Calculated properties

## InBa₃O (Pm3̄m), +3% biaxial strain in the (001) plane, other dimensions held
DFT (r2SCAN) results
density of states within about 0.2 eV of the Fermi level: 0.974 states/eV per atom
Drude plasma energy (mean over directions): 2.920 eV
Drude plasma energy (in the basal plane): 2.914 eV
Drude plasma energy (along c): 2.930 eV
resistivity times mean free path, ρλ (mean over directions): 18.63 10⁻¹⁶ Ω m²
resistivity times mean free path, ρλ (in the basal plane): 19.01 10⁻¹⁶ Ω m²

## AlAuTi (P6̄m2)
GAM results
lowest optical phonon at the zone centre (negative if imaginary): 61.23 cm⁻¹

## gray elemental selenium, -1% biaxial strain in the (0001) plane
r2SCAN+D3(BJ) results
remark: doubtful: two programs disagree under rev-vdW-DF2
lattice constant c: 5.045 Å
mean distance to the nearest neighbour: 2.387 Å
shortest distance from Se to its first shell of neighbours: 2.387 Å
longest distance from Se to its first shell of neighbours: 2.387 Å
experiment: unstrained Se (hexagonal, P3121): a = 4.366, c = 4.959 Å (298 K)

## IrNbTaHf (F4̄3m)
OFR2 results
volume: 17.0 Å³/atom

## Sn3VS7Te (P3m1)
BEEF-vdW results
remark: doubtful: it relaxed to a cell whose proportions differ from the given one's by over 8%
net moment: 0.10 μB/atom

## Hg₃S₂Se (C2/c)
DFT (r2SCAN) results
mean distance from the Hg site to its 6 nearest neighbours: 3.071 Å

## InZr₂Mg (Fm3̄m)
DFT (PBEsol) results
calculated band gap: 0.00 eV

## BiLaMg₂O₆ (R3̄)
DFT (PBEsol) results
hole mass (harmonic mean over directions): 1.932 m_e
shear modulus (Hill average): 64.93 GPa
Young's modulus (Hill average): 166.2 GPa
elastic constant C11: 222.3 GPa
elastic constant C12: 91.30 GPa

## CaCd2As2 (P-3m1)
evGW0@r2SCAN results
calculated band gap: 0.97 eV

## Ca₄Se₂BrCl₃ (Cm)
evGW0@r2SCAN results
calculated smallest direct gap: 5.962 eV

## WGaCN (P3m1)
OFR2 results
volume: 12.2 Å³/atom

## Al₃In₄P₆Sb (Cm), +1.5% shear strain between [001] and [010]
DFT (r2SCAN) results
remark: without LO-TO splitting
top optical phonon: 430 cm-1

## magnesium selenide (F4̄3m), on the lattice of MgPo
DFT (r2SCAN) results
mean electronic relative permittivity: 4.413
long-wavelength refractive index (mean over directions): 2.101
birefringence (extraordinary less ordinary index): 0.000
experiment: unstrained MgSe (rock salt, Fm-3m): refractive index 2.44 (at 589 nm); unstrained MgSe (rock-salt, Fm-3m): electronic permittivity 5.95

## RuCuAl6 (Fm-3m)
hybrid DFT (HSE06) results
energy of formation: -0.20 eV/atom

## FrRbSeS3 (Cm)
hybrid DFT (HSE06) results
density of states within about 0.4 eV of the Fermi level: 0.295 states/eV per atom

## rock-salt ZnO (Fm-3m), -1.5% uniaxial strain along [001]
DFT (r2SCAN) results
energy relative to the unstrained cell: 0.965 meV/atom
uniaxial stress, positive in tension: -2.185 GPa